uncovered (0001) face of cobalt, surface Co atom (bonded to 9 Co, and to Cl and Mo of the adsorbate; 0.1 Å above the adsorbate-free surface's top heavy atom; one of 2 alike) beside intact adsorbed MoOCl4, coverage = 1.19/nm2 by RPBE ΔSCF on r2SCAN+rVV10 geometries (remark: its lab check passed, but had no case like this; its calibration, in a metal, may not carry over; at best metastable, as a reacted form is lower; about the mean of a spin-split line) → Co 2p3/2 BE (vs. EF, one-point calibration to experiment) 778.06 eV